Calculated properties

| compound | system | functional | remark | result |
|---|---|---|---|---|
| CH$_{3}$OH(ads) → CH$_{2}$OH(ads) + H(ads) on Mo(110) at a F precoverage of 10.7 nm⁻² | 1.12 nm² surface supercell | harmonic transition-state theory on rev-vdW-DF2 | this method missed its lab check on clean surfaces' barriers; the layer rearranges into a lower form than its reference; the layer has a lower arrangement that the search missed; the barrier may be too high, as the path starts above the reactants' lowest state; counts from the reactant's rearranged layer; the top may be too high, as its layer is in a higher form than the reactant's | log10 k$_{f}$(200 °C) in s⁻¹ 2.1; log10 k$_{f}$(300 °C) in s⁻¹ 3.9; log10 k$_{f}$(400 °C) in s⁻¹ 5.2 |
| elementary step CH$_{3}$CH(CH$_{3}$)OH* + * → CH$_{3}$CH(CH$_{2}$)OH* + H* on Ru(0001) | - | harmonic transition-state theory on rev-vdW-DF2 | this method missed its lab check on barriers | log10 k$_{f}$(200 °C) in s⁻¹ 7.2; log10 k$_{f}$(300 °C) in s⁻¹ 8.1; log10 k$_{f}$(400 °C) in s⁻¹ 8.7; log10 of the reverse rate constant in s⁻¹ at 300 °C, per site at unit coverages 5.9; log10 γ at 300 °C, γ = reaction probability per gas-surface collision -0.9 |